Calculated properties

1. N on O's site near the interface of amorphous Al2O3 on amorphous In3GaZn2O8, 2.4 Å into the amorphous In3GaZn2O8 from interface 1: HSE (remark: one site in one model; a metastable level; the glass itself may hold the carrier; includes a wider rearrangement of the stack; this method missed its lab check) +4/+3 trap level above the valence band edge of amorphous In3GaZn2O8 1.97 eV, +3/+2 trap level above the valence band edge of amorphous In3GaZn2O8 1.75 eV, +2/+1 trap level above the valence band edge of amorphous In3GaZn2O8 2.10 eV, +1/0 trap level above the valence band edge of amorphous In3GaZn2O8 1.53 eV
2. ordered In0.125Al0.875N [No. 8], niobium-for-aluminum substitution (Nb(Al)), alloy with ordered site occupancy, 4b crystallographic site with 4 adjacent nitrogen atoms, 1.90 Å away on average: r2SCAN with HSE06 band edges maximum stable charge state, q_max 2 e, minimum stable charge q_min 0.00 e
3. Pca2₁ ZrO2 with 3.12% Zn on cation sites, compensated by vacancies on 1.56% of O sites, epitaxially strained to the (001) plane of the polar phase at -2% biaxial strain, in its own lowest-energy orientation, single Zr31ZnO63 SQS: LDA (remark: not checked against measurements) pseudocubic short-axis length 4.913 Å, middle pseudocubic lattice parameter 5.101 Å, longest pseudocubic lattice parameter 5.230 Å
4. splitting of surface-bound SiH3N(CH3)2 into surface-bound SiH2N(CH3)2 and one hydrogen adatom on the Si termination of C54-TiSi2(111) precovered with CH3 at an areal density of 8.8 nm⁻², lateral cell area: 1.36 nm²: optB88-vdW//rev-vdW-DF2 (remark: the same calculation in rev-vdW-DF2 missed its lab check on clean surfaces' barriers; the barrier may be far too high, as the path may not begin at the reactant's lowest pose; the surface itself rearranges; the layer rearranges into a higher form than its reference, and a lower one may exist; may include a further rebuilding of the surface) saddle-point energy with respect to the gaseous reactant 0.81 eV
5. ZrB2 [No. 191], silicon-for-boron substitution (Si(B)): r²SCAN partial charge on silicon from Bader analysis 0.71 e, local magnetic moment on Si 0 μB, defect relaxation volume 8.7 Å3, minimum Si-B distance 1.97 Å
6. bare AlN(10-10) surface, ordered monolayer of the thiol C11H25NS (R-SH → RS* + H*, R = 11-aminoundecyl, H* on a surface anion): rev-vdW-DF2 (remark: not checked against measurements; a small difference, which magnifies errors) reaction energy ΔE_r per molecule inserted into the monolayer (from 2.59 to 3.24 molecules/nm², negative if downhill) -3.9 eV, reaction energy ΔE_r per molecule inserted into the monolayer (from 3.24 to 4.32 molecules/nm², negative if downhill) -3.9 eV
7. NiSi [No. 62], defect pair of interstitial hydrogen and off-center carbon substituting for nickel, MnP structure type, 96 lattice sites, pair separation 2.28 Å, no common host nearest neighbours, C with 4 Si and 1 Ni nearest neighbours, H with 2 Ni and 1 Si: r²SCAN change in relaxation volume upon pair formation -0.3 Å3, max. displacement of a matrix atom 0.55 Å, partial charge on carbon from Bader analysis -2.52 e, minimum C-Si distance 1.90 Å, offset Δr(C) from the lattice site 0.92 Å, partial charge on hydrogen from Bader analysis -0.43 e
8. a bilayer of GaSe-type Ga2SSe (Se-Ga-Ga-S from the bottom) on GaS midway between AbbA BaaB and AbbA CbbC stacking, sites lettered from the bottom, anions in capitals, strained to a common lattice: rev-vdW-DF2 (remark: not checked against measurements; sensitive to the choice of valence shells) stacking energy relative to AbbA BaaB 12.65 meV per unit cell, interlayer distance between facing atomic planes 3.303 Å